Calculated properties

At the r2SCAN meta-GGA level, a Zn atom (neighbours O at 1.92, 1.99 and 2.14 Å; H at 1.66 Å; nearest metal Ga at 2.94 Å; 1.66 Å from the defect) at an O vacancy holding two H (charge 0; as two H on metals; the missing O was bonded to 3 In and 1 Zn; nearest metals Zn at 1.9 Å, In at 2.2 Å, In at 2.2 Å, In at 2.3 Å and Ga at 3.1 Å) in non-crystalline InGaZnO4 formed by cooling at 3 kelvin per picosecond (remark: not checked against measurements; a learned potential made the glass; with the core hole its sign may differ) shows an initial-state Zn 1s binding-energy shift (relative to its element's mean in the defect-free film) of 0.50 eV and an initial-state Zn 1s binding-energy shift (relative to the same atom without the defect) of 0.48 eV.